Formula & Symmetry & Case & Functional & Remark & Configurational energy (Pm ordering taken as zero) [meV/atom] \\
\hline
In2SeS & Pnma & - & HSE06 & doubtful: it includes the strain energy of another functional's geometry & -0.111 \\
TaSbO$_{5}$ & No. 1 & ordered, space group P1, 33% unlike pairs & PBEsol & - & -17.07 \\
ordered CdS$_{0.5}$Se$_{0.5}$ & No. 8 & - & BLYP & - & 2.795 \\
HfMoO$_{5}$ & No. 12 & ordered, space group Cm, 86% unlike pairs & LDA & doubtful: it includes the strain energy of another functional's geometry & -68.81 \\